Simulation summary

1. Hg2Pd2Se3S (P1): optB86b-vdW calculated band gap 0.5 eV
2. Cs2SnGeF6 (Pm): rev-vdW-DF2 net magnetic moment μ 0.0 μB per atom
3. Na3TaSe4 (Pmn21): r²SCAN+rVV10 V/N 29 A^3/atom
4. Cu3MnO5 (P2/m): r2SCAN meta-GGA V/N 10 A^3/atom
5. Ba2ZrSnO6 (P4/mmm): G₀W₀@r²SCAN, before the exciton calculated E_g (G0W0, no excitonic correction) 4.35 eV
6. Cs2AgScF6 (Fm-3m): r2SCAN meta-GGA crystallographic density D_x 4.90 g/cc, decomposition energy ΔE_d (compound minus competing phases) -36 meV atom⁻¹, E_coh 4.57 eV/atom
7. Sr2FeH6 (Fm-3m): DFT (PBE) V/N 11 A^3/atom
8. Cu3Ti3I14 (P1): r²SCAN+rVV10 calculated smallest valence-to-conduction band separation at the same k-point 0.52 eV
9. NaMoO3 (Pnma): r2SCAN meta-GGA V/N 11 A^3/atom
10. Ba2MnTiO6 (R-3m): r2SCAN meta-GGA calculated smallest valence-to-conduction band separation at the same k-point 2.16 eV
11. BaCd(CO3)2 (R-3): r2SCAN meta-GGA net magnetic moment μ 0.0 μB per atom
12. wurtzite zinc selenide (P63mc): DFT (PBE) net magnetic moment μ 0.0 μB per atom